First-principles data

Task: estimate the harmonic transition-state theory on r2SCAN+rVV10//rev-vdW-DF2 result for the reaction Si3H8* → SiH3SiHSiH3* + H* on Si-terminated NiSi2(111) precovered with 7.8 CO per nm² (1.15 nm² cell) (remark: the same calculation in rev-vdW-DF2 missed its lab check on clean surfaces' barriers; the layer has a lower arrangement that the search missed; counts from the reactant's rearranged layer; the top may be too high, as its layer is in a higher form than the reactant's; the layer is metastable).
Answer: log10(s<sub>r</sub>) at 300 °C, with s<sub>r</sub> the reactive sticking coefficient without blocking by the layer -7.8

Q: What does G0W0@ωB97X-D3(BJ)//ωB97X-D3(BJ) give for gaseous La(iPr-fmd)2 (name: bis(N,N'-diisopropylformamidinato)lanthanum) (remark: not checked against measurements)?
A: The electron binding energy of occupied level 25, numbered downward from the highest with degenerate levels taken together is 24.2 eV, the electron binding energy of occupied level 26, numbered downward from the highest with degenerate levels taken together is 24.6 eV, the electron binding energy of occupied level 27, numbered downward from the highest with degenerate levels taken together is 24.7 eV, the electron binding energy of occupied level 28, numbered downward from the highest with degenerate levels taken together is 25.0 eV, the electron binding energy of occupied level 29, numbered downward from the highest with degenerate levels taken together is 26.8 eV and the electron binding energy of occupied level 30, numbered downward from the highest with degenerate levels taken together is 28.8 eV.

Task: estimate the PBEsol result for an isolated Cu adatom at the A-type step (square microfacet) of Os(0001).
Answer: energy change on moving from the terrace to the foot of the step -0.981 eV

Task: estimate the HSE06 ΔSCF result for an added Mg atom (bonded to 4 O at 1.93 to 2.02 Å; 4.1 Å into the amorphous InGaZnO4 from the interface) at Mg on Ga's site with added H (charge 0; 3.3 Å into the amorphous InGaZnO4 from the interface) in a stack of amorphous SiO2 on amorphous InGaZnO4 (model 2) (remark: atoms' shifts narrowly missed their lab check; one small model of the interface).
Answer: Mg 2p BE vs. amorphous InGaZnO<sub>4</sub> VBM (calibrated to one measured line) 47.11 eV

Task: estimate the HSE06 result for an iridium dopant on an aluminum site (IrAl) in corundum (aluminum(III) oxide) (charge +3, spin 3/2, about C3 symmetry, nucleus: O with 4 Al at 1.78 to 1.99 Å, 3.79 Å from the atom with the most spin, mean of 3 alike).
Answer: ¹⁷O principal hyperfine coupling constant (smallest in magnitude) -0.25 MHz, oxygen-17 hyperfine interaction tensor eigenvalue with the middle absolute value -0.31 MHz, ¹⁷O principal hyperfine coupling constant (largest in magnitude) -2.24 MHz and core-polarization contribution to the ¹⁷O isotropic hyperfine coupling constant 0.42 MHz

Task: estimate the RPBE on r2SCAN geometries result for dissolved Zn in Mo2C [Pbcn] (rich limits set by the pure elements or spontaneous vacancies, ignoring other compounds) (remark: the same calculation in r2SCAN missed its lab check).
Answer: Q (V_Mo mechanism, equilibrium, Mo-rich, from the most stable site) 4.99 eV and Q (V_Mo mechanism, equilibrium, C-rich, from the most stable site) 4.71 eV

Task: estimate the HSE06 result for interstitial Li in rhombohedral Bi2Te3 [R-3m].
Answer: nearest-neighbour distance d<sub>NN</sub> of Li (neighbour: Te), charge +1 2.93 angstrom

Task: estimate the r2SCAN result for O migration by the interstitial mechanism in ZrB2 [P6/mmm] (at the highest saddle for diffusion within the (001) plane, O next to 2 B).
Answer: vibrational quantum of O for the lower of two modes orthogonal to the reaction coordinate (rigid host) 87 meV and higher vibrational energy ħω of O perpendicular to the migration path (host atoms fixed) 101 meV

Task: estimate the PBEsol result for the band of the symmetric C-H stretch of CH3 bonded to Si (3 modes per cell) at the reacting site after the step S-H* + SiMe3(NMe2) → S-SiMe3* + HNMe2 on (2×1)-reconstructed Ge(100) surface with each dimer capped by one SH and one H and all SH on the same side of the row (1.3 nm² cell) (remark: not checked against measurements; the product may have lower forms; rough, from few k-points).
Answer: IR band intensity per simulation cell (sum over both field directions parallel to the surface) 13 km/mol

Q: What does PBEsol give for the band of the scissor of NH2 bonded to Si (mixed with the scissor of NH2 bonded to Hf; scissor of NH2 bonded to Hf and Si; 4 modes per cell) at the reacting site after the step N-HfCl(NH2)2* + NH3 → N-Hf(NH2)3* + HCl (earlier: HfCl4 binds at N-H and loses Cl as HCl, then NH3 replaces the grafted group's Cl with NH2, releasing HCl (twice)) on β-Si<sub>3</sub>N<sub>4</sub>(0001) with NH<sub>2</sub> and NH coverages of 6.0 and 6.0 nm⁻² (1.5 nm² cell) (remark: such values missed their lab check in r2SCAN+rVV10; the product may have lower forms)?
A: The intensity-weighted mean harmonic frequency is 1506 cm-1.

Task: estimate the rev-vdW-DF2 result for the band of the bend of OH bonded to three Zn (the higher in wavenumber of 2 such; 4 modes per cell) at the reacting site before the step O-H* + HfCl4 → O-HfCl3* + HCl on hydroxylated wurtzite ZnO(0001), with 5.6 bridging OH per nm² (1.1 nm² cell) (remark: not checked against measurements; the slab has an unscreened polarization field).
Answer: per-cell infrared absorption intensity for light polarized normal to the surface 2.5 km/mol

Task: estimate the r2SCAN+rVV10 result for the reaction Si-N + H2 → Si-H + H-N of one molecule with one Si-N bond in hydrogenated amorphous SiCN with 21 atomic percent hydrogen (simulated as Si<sub>46</sub>N<sub>32</sub>C<sub>26</sub>H<sub>28</sub>) (at one 1.84 Å bond picked for a low product, with the attacked Si bonded to 1 N and 3 C, and the leaving N to 3 Si at angles of 84° and 132° to the bond) (remark: not checked against measurements; the glass is a bond-switching model; this glass's gap and easiest reactions may be those of defects).
Answer: energy of the molecular precursor state relative to the gas-phase molecule plus the empty glass -0.08 eV

Q: What does rev-vdW-DF2 with spin-orbit coupling give for a bilayer van der Waals heterostructure of MgBr<sub>2</sub> on HfSe<sub>2</sub> with parallel AbC AbC stacking (sites lettered from the bottom, anions in capitals, strained to a common lattice) (remark: not checked against measurements)?
A: The Γ-point valence band edge referenced to the upper vacuum level is -5.443 eV, the VBM weight on layer 1 from the bottom is 100 %, the VBM weight on layer 2 from the bottom is 0.00 %, the conduction band edge at M with respect to the vacuum level above the slab is -5.017 eV, the CBM weight on layer 1 from the bottom is 100 % and the CBM weight on layer 2 from the bottom is 0.00 %.

Q: What does PBEsol ΔSCF on r2SCAN+rVV10 geometries give for a surface N atom (bonded to 3 Al, and to Al of the adsorbate; 0.1 Å above the adsorbate-free surface's top heavy atom) beside reacted AlMe2(OiPr) (split into C4H10AlO (on Al and N) and CH3 (on Al)) on bare AlN(10-10) (coverage 0.59 per nm²) (remark: its lab check passed, but had no case like this; other products may be lower)?
A: The N 1s core-level binding energy (CLBE, from the surface's pre-adsorption vacuum level, aligned to one measured peak) is 401.76 eV and the N 1s chemical shift referenced to the substrate's own N 1s line is 0.41 eV.

Q: What does r2SCAN+rVV10 give for gold (111) surface, bare before adsorption, with 20.6 × 10¹⁴ O atoms/cm² adsorbed (0.87 nm² cell) (remark: a rebuilt layer, which a real surface needn't reach)?
A: The mean q<sub>Bader</sub>(Au) before modification, lifted surface Au bonded to 3 added O atoms is -0.04 e, the average Bader charge after modification on lifted surface Au bonded to 3 added O is 0.83 e, the average length of the intact Au–Au back bonds before surface modification, for a lifted surface Au that binds 3 added O is 2.899 angstrom and the Au–Au distance following modification, averaged over the intact back bonds of a lifted surface Au carrying 3 added O is 3.042 angstrom.

Q: What does r2SCAN ΔSCF on r2SCAN+rVV10 geometries give for an F atom (bonded to 3 Co of the surface) of the adsorbed product of the step WF6 → WF5* + F* on adsorbate-free Co(0001) (coverage 1.19 per nm²) (remark: not checked against measurements; the product may have lower forms)?
A: The F 1s binding energy shift relative to F bonded to W in gas-phase WF<sub>6</sub> (work function of the adsorbate-free surface added) is -4.60 eV, the F 1s BE shift, initial-state part (adsorbate-free surface WF added, reference: F bonded to W in gas-phase WF<sub>6</sub>) is -1.41 eV and the F 1s BE shift due to final-state effects, referenced to F bound to W in WF<sub>6</sub> vapor (WF of the adsorbate-free surface added to the BE) is -3.19 eV.